First-principles data

r2SCAN+rVV10 on rescaled rev-vdW-DF2 geometries predicts that one arsenic atom incorporated on the iridium sublattice of IrSi at 0.6 Å below the silicon-terminated (011) face (lattice constants ordered b < a < c, arsenic displaced from the site upon relaxation) (remark: the same calculation in rev-vdW-DF2 missed its lab check on pure metals) has a substitution energy (As taken from gaseous AsH3 minus 3/2 H2, Ir returned to solid Ir) of 0.14 eV.

r2SCAN+rVV10 on rescaled rev-vdW-DF2 geometries gives a single As-for-Ir substitution in the uppermost atomic plane of Ir(111) (arsenic relaxes away from the ideal site) (remark: the same calculation in rev-vdW-DF2 missed its lab check on pure metals) a substitution energy (As taken from gaseous AsH3 minus 3/2 H2, Ir returned to solid Ir) of -0.89 eV and a segregation energy (from the like site 4.4 Å deep, negative if this site is favored) of -1.91 eV.

BEEF-vdW on rescaled rev-vdW-DF2 geometries predicts that one boron atom incorporated on the titanium sublattice of Al₃Ti at 4.0 Å below the aluminum-terminated (110) face (boron relaxes away from the ideal site) (remark: the same calculation in rev-vdW-DF2 missed its lab check on pure metals) has a substitution energy (B taken from gaseous BH3 minus 3/2 H2, Ti returned to solid Ti) of 2.40 eV.

rev-vdW-DF2 predicts that the Si_Ni defect 0.2 Å beneath the Al/Ni-terminated (110) surface of NiAl (remark: this method missed its lab check on pure metals) has a substitution energy (Si taken from solid Si, Ni returned to ferromagnetic solid Ni) of 0.80 eV and a segregation energy (from the like site 4.2 Å deep, negative if this site is favored) of -1.37 eV.

rev-vdW-DF2 predicts that the Ta_Co defect 2.1 Å beneath the Al/Co-terminated (110) surface of CoAl (remark: this method missed its lab check on pure metals) has a substitution energy (Ta taken from solid Ta, Co returned to ferromagnetic solid Co) of 1.35 eV.

BEEF-vdW on rescaled rev-vdW-DF2 geometries predicts that Ti in place of one Co atom 3.8 Å below the Si-terminated CoSi2(111) surface (remark: the same calculation in rev-vdW-DF2 missed its lab check on pure metals; the thin clean slab is slightly more stable with its upper planes slid; metastable, as the impurity lies lower away from the site) has a substitution energy (Ti taken from solid Ti, Co returned to ferromagnetic solid Co) of 1.54 eV.

r2SCAN+rVV10 on rescaled rev-vdW-DF2 geometries gives the NiSi(111) slab with one Mg atom substituted at the Ni site 0.3 Å below its Ni/Si-terminated surface (lattice constants ordered b < a < c, magnesium displaced from the site upon relaxation) (remark: the same calculation in rev-vdW-DF2 missed its lab check on pure metals) a substitution energy (Mg taken from solid Mg, Ni returned to ferromagnetic solid Ni) of 0.66 eV and a segregation energy (from the like site 4.0 Å deep, negative if this site is favored) of -2.04 eV.

rev-vdW-DF2 gives Ru in place of one Mo atom 2.5 Å below the Mo(111) surface (remark: this method missed its lab check on pure metals) a substitution energy (Ru taken from solid Ru, Mo returned to solid Mo) of 0.55 eV and a segregation energy (from the like site 5.2 Å deep, negative if this site is favored) of -0.01 eV.

r2SCAN+rVV10 on rescaled rev-vdW-DF2 geometries gives Ru in place of one Al atom 2.2 Å below the Al/Ir-terminated IrAl(110) surface (remark: the same calculation in rev-vdW-DF2 missed its lab check on pure metals) a substitution energy (Ru taken from solid Ru, Al returned to solid Al) of 4.02 eV and a segregation energy (from the like site 4.4 Å deep, negative if this site is favored) of -0.40 eV.

BEEF-vdW on rescaled rev-vdW-DF2 geometries gives P in place of one Ti atom in the top plane of the Si/Ti-terminated C54-TiSi2(131) surface (axes a < b < c) (remark: the same calculation in rev-vdW-DF2 missed its lab check on pure metals; metastable, as the impurity lies lower away from the site) a substitution energy (P taken from gaseous PH3 minus 3/2 H2, Ti returned to solid Ti) of 1.03 eV and a segregation energy (from the like site 4.6 Å deep, negative if this site is favored) of -2.58 eV.

BEEF-vdW on rescaled rev-vdW-DF2 geometries predicts that Al-terminated γ-TiAl(110) with one Ti atom replaced by Ni at a depth of 4.2 Å (4-atom cell indexing) (remark: the same calculation in rev-vdW-DF2 missed its lab check on pure metals) has a substitution energy (Ni taken from ferromagnetic solid Ni, Ti returned to solid Ti) of 0.21 eV.

RPBE on rescaled rev-vdW-DF2 geometries gives one nitrogen atom incorporated on the ruthenium sublattice of RuAl at 4.3 Å below the aluminum-terminated (100) face (nitrogen relaxes away from the ideal site) (remark: the same calculation in rev-vdW-DF2 missed its lab check on pure metals) a substitution energy (N taken from gaseous NH3 minus 3/2 H2, Ru returned to solid Ru) of 3.30 eV.

RPBE on rescaled rev-vdW-DF2 geometries gives a single Ta dopant replacing a host atom 0.7 Å under the Ru(101̄0) surface (remark: the same calculation in rev-vdW-DF2 missed its lab check on pure metals) a substitution energy (Ta taken from solid Ta, Ru returned to solid Ru) of -1.14 eV and a segregation energy (from the like site 4.6 Å deep, negative if this site is favored) of -0.40 eV.

RPBE on rescaled rev-vdW-DF2 geometries predicts that Ru in place of one Si atom 0.6 Å below the Si-terminated hexagonal MoSi2(10-11) surface (remark: the same calculation in rev-vdW-DF2 missed its lab check on pure metals) has a substitution energy (Ru taken from solid Ru, Si returned to solid Si) of 1.27 eV and a segregation energy (from the like site 4.5 Å deep, negative if this site is favored) of -0.79 eV.

RPBE on rescaled rev-vdW-DF2 geometries predicts that Ti in place of one Rh atom in the top plane of the stepped Rh(211) surface (remark: the same calculation in rev-vdW-DF2 missed its lab check on pure metals) has a substitution energy (Ti taken from solid Ti, Rh returned to solid Rh) of -1.95 eV and a segregation energy (from the like site 4.5 Å deep, negative if this site is favored) of 0.23 eV.

rev-vdW-DF2 gives a single I dopant replacing a host atom 4.6 Å under the Pt(111) surface (remark: this method missed its lab check on pure metals) a substitution energy (I taken from gaseous HI minus ½ H2, Pt returned to solid Pt) of 1.96 eV.